Simulation summary

[band alignment in G0W0 (on r2SCAN's bands)] orthorhombic TiGeO4 in Cmmm, #65, (100)-oriented surface: G0W0 ionization potential = 8.73 eV, depth of the G0W0 conduction band minimum below the vacuum level at the most stable surface = 5.52 eV
[DFT (r2SCAN)] chalcopyrite-type CuPN2, (111)-oriented surface (remark: may be polar): γ_surf = 1.71 J/m²